Calculations on the B–Ge complex (BSi–GeSi) in 4H-SiC (4H polytype, charge 0, spin 1/2, on the hexagonal site of Si and the hexagonal site of Si, about C1 symmetry, nucleus: Ge with 4 C at 1.96 to 1.98 Å, part of the defect, 3.66 Å from the atom with the most spin) with HSE06 (remark: the isotropic part lacks core polarization) yield a smallest-magnitude principal value of the ⁷³Ge hyperfine tensor of 0.69 MHz, an intermediate-magnitude principal value of the ⁷³Ge hyperfine tensor of 0.86 MHz and a principal ⁷³Ge HFCC of greatest magnitude of 0.94 MHz. Calculations on an O atom (of a hydroxyl; neighbours In at 2.22 Å (which has 5 O), In at 2.23 Å (5 O), In at 2.23 Å (6 O); H at 1.019 Å; 1.02 Å from the defect) at interstitial H (charge +1; as a hydroxyl; nearest metals Ga at 2.4 Å, In at 2.6 Å, In at 2.6 Å, In at 2.7 Å and In at 2.9 Å) in amorphous In-Ga oxide (In:Ga = 1:1) with r2SCAN with half a core hole (remark: such values missed their lab check; a learned potential made the glass) yield a defect-induced shift of the same atom's O K-edge onset of 1.96 eV and a defect-induced shift of the same atom's O K-edge absorption centroid of 1.68 eV. Calculations on gaseous MgH(OiPr) (name: hydrido(isopropoxo)magnesium) with binary-encounter-Bethe (BEB) theory on G0W0 levels//ωB97X-D3(BJ) (remark: not checked against measurements) yield a k_ion (Maxwellian electrons, k_BT = 2 eV) of 4e-16 m³/s, a k_ion (Maxwellian electrons, k_BT = 3 eV) of 3.3e-15 m³/s, a k_ion (Maxwellian electrons, k_BT = 5 eV) of 2.1e-14 m³/s and a k_ion (Maxwellian electrons, k_BT = 10 eV) of 1e-13 m³/s. Calculations on the aqueous conversion of [Zr(C4H5NO4)(OH)2(H2O)2] (distorted pentagonal bipyramidal, singlet, ligand bound by 1 amine N and 2 carboxyl O) to [Zr(C4H6NO4)(OH)3(H2O)2] (octahedral, singlet, ligand bound by 1 carboxyl O, protonated at amine N) (balanced by liquid water; ligand, in any protonation state: L-aspartate) with ωB97M-V/SMD//B3LYP-D4 with no outer waters (remark: not checked against measurements) yield a standard Gibbs energy difference (products − reactants) at 25 °C of 17.9 kJ mol⁻¹. Calculations on an O atom (bonded to 3 Ga and 1 Zn; to 2 Ga and 1 Zn without the defect; 2.45 Å from the defect) at interstitial H (charge -1; as H on metal; nearest metals Ga at 1.8 Å, Zn at 1.8 Å, Zn at 2.8 Å, In at 2.9 Å and Ga at 3.1 Å) in non-crystalline In–Ga–Zn oxide with [In]:[Ga]:[Zn] = 1:3:2 with HSE06 on r2SCAN geometries (remark: such values missed their lab check; a learned potential made the glass; usually not the lowest form at this charge) yield a ¹⁷O NMR quadrupolar coupling parameter C_Q of 3.73 MHz. With r2SCAN, we obtain for the Si–Zr complex (SiHf–ZrHf) in monoclinic HfO2 (space group P2_1/c) (charge state 0) (remark: such values missed their lab check) an O 1s XPS binding energy shift from the pristine host (initial-state approximation, one atom 3.0 Å away from the defect center) of -0.71 eV, an initial-state O 1s BE shift vs. pristine bulk (one atom at 3.1 Å from the defect center, lower-valued of 2 distinct environments there) of -0.70 eV, an initial-state O 1s core-level shift (CLS, binding-energy scale) from pristine bulk for one atom in the shell 3.1 Å from the defect center, higher in value of the shell's 2 site classes of 0.04 eV, an O 1s XPS binding energy shift from the pristine host (initial-state approximation, one atom 3.2 Å away from the defect center) of -0.11 eV, an O 1s XPS binding energy shift from the pristine host (initial-state approximation, one atom 3.3 Å away from the defect center) of 0.55 eV and an O 1s XPS binding energy shift from the pristine host (initial-state approximation, one atom 3.9 Å away from the defect center) of 0.00 eV. Calculations on the F-43m InSb host with carbon incorporated at 6.25% of the antimony lattice positions (9.0×10²⁰ cm⁻³) (ordered neutral dopants, r2SCAN+rVV10 lattice parameters of the pristine host, spin-orbit coupling neglected) with r2SCAN (remark: the same calculation in HSE06 missed its lab check) yield a ΔE_BM (pristine host, rigid-band model, equal hole density) of 0.615 eV, an optical hole mass with E_F shifted rigidly in the undoped host bands to give the same hole count of 0.400 m0 and an unscreened intraband plasma energy ħω_p of the dopant-free host with the Fermi level rigidly shifted to the same hole density of 1.76 eV. Calculations on CH3CH2I* → CH3CHI* + H* on Ru(0001) precovered with 2.0 CH2CHCHCH2/nm² (1.02 nm² of surface per periodic cell) with harmonic transition-state theory on rev-vdW-DF2 (remark: this method missed its lab check on clean surfaces' barriers; only an estimate, as no saddle converged; further bonds break past the saddle) yield a decadic logarithm of the forward rate coefficient in s⁻¹ at 200 °C of -0.7, a decadic logarithm of the forward rate coefficient in s⁻¹ at 300 °C of 1.7 and a decadic logarithm of the forward rate coefficient in s⁻¹ at 400 °C of 3.4. Calculations on an O atom (bonded to 4 In; 3.24 Å from the defect) at interstitial H (charge -1; as H on metal; nearest metals In at 1.8 Å, In at 2.0 Å, Ga at 2.9 Å, In at 3.1 Å and In at 3.3 Å) in amorphous In-Ga oxide (In:Ga = 3:1) with LAK on r2SCAN geometries (remark: such values missed their lab check; a learned potential made the glass; usually not the lowest form at this charge) yield a ¹⁷O NMR quadrupolar coupling parameter C_Q of -0.78 MHz. With r2SCAN, we obtain for the Hf–Mg complex (HfSi–MgSi) in quartz (SiO2) (space group P3_221) (energetically preferred configuration in each charge state) (remark: the pair may not be bound; not checked against measurements) a defect relaxation volume in charge state -2 at E_F = E_VBM of 35.0 Å^3, a trace of the relaxation volume tensor for q = -2, E_F at the CBM of 5.2 Å^3, a gradient of formation energy against tensile biaxial strain, (001) plane, charge -2, p-type limit (E_F at VBM) of -176 meV/%, a dE_f/dε for uniaxial stress ∥ [100] (ε > 0 in tension, q = -2, E_F = E_VBM, min. over orientations) of -112 meV/% and a maximum strain derivative of the defect formation energy over orientations, uniaxial tension along [100], charge state -2, Fermi level at the VBM of -32 meV/%. Calculations on a Ga atom (bonded to 3 O at 1.77 to 1.80 Å and 1 S at 2.28 Å; bonded to the added S; 1.0 Å into the amorphous InGaZnO4 from the interface) at an O vacancy with added S (charge +2; 1.6 Å into the amorphous InGaZnO4 from the interface) in a stack of bilayer of a-Al2O3 on top of a-InGaZnO4 with PBEsol ΔSCF on HSE06 geometries (remark: atoms' shifts narrowly missed their lab check; one small model of the interface) yield a defect-induced shift in the Ga 2p binding energy of the same atom of 0.85 eV, a ΔE_B^initial(Ga 2p) vs. the same atom without the defect of 1.15 eV and a screening part of the defect-induced Ga 2p core-level shift (same atom, with vs. without the defect) of -0.30 eV. Calculations on wurtzite Al0.67Sc0.33N with 4.17% Mg and 4.17% Si on the cation sublattice (stress-free, one Al28Sc16Si2Mg2N48 SQS, homogeneous ferroelectric reversal along the path through the layered-hexagonal nonpolar reference) with HSE06 on r2SCAN+rVV10 geometries (remark: not checked against measurements) yield a polarization switching barrier of 82.0 meV per formula unit.